Hf₂Mo₃Si (space group P6₃/mmc) / r2SCAN+D3(BJ) / DOS within ~0.4 eV of E_F: 0.665 states/eV per atom
La₂Pt₃IrSn₄ (space group C222) / HSE06 / DOS within ~0.4 eV of E_F: 0.464 states/eV per atom
ScCu₅ (space group P6/mmm), Pd incorporated on the Cu sublattice (6-fold site), 6.67% Pd / HSEsol / DOS within ~0.4 eV of E_F: 0.389 states/eV per atom
VTa2NbC4 (space group I-4m2) / HSEsol / DOS within ~0.4 eV of E_F: 0.348 states/eV per atom
rock-salt NbC (space group Fm-3m), S substituting for C, 1 in 27 / PBEsol / DOS within ~0.4 eV of E_F: 0.370 states/eV per atom
HfTi₃P₂ (space group I4mm), neutral vacancy on the Hf sublattice, 30-atom cell / MS2 / DOS within ~0.4 eV of E_F: 0.686 states/eV per atom
Rb₂AgBr₃Cl (space group Amm2), Se incorporated on the Cl sublattice, 25% Se / LAK / DOS within ~0.4 eV of E_F: 0.380 states/eV per atom
In₆Al₇ (space group R-3m), neutral vacancy on the Al sublattice (12-fold site), 26-atom cell / PBEsol / DOS within ~0.4 eV of E_F: 0.411 states/eV per atom
Nb₃V₂CN₄ (space group P3m1), Bi incorporated on the Nb sublattice (site 1 of 3), 1 in 12 / PBEsol / DOS within ~0.4 eV of E_F: 0.388 states/eV per atom
La₆IrNi (space group P-1) / r²SCAN / DOS within ~0.4 eV of E_F: 1.231 states/eV per atom
La₂Ir₄GeAs₃ (space group P-4m2), Sn incorporated on the Ge sublattice, 1 in 4 / r²SCAN / DOS within ~0.4 eV of E_F: 0.513 states/eV per atom
Ba₄SnP (space group P4/mmm), neutral vacancy on the Sn sublattice, 24-atom cell / HISS / DOS within ~0.4 eV of E_F: 0.598 states/eV per atom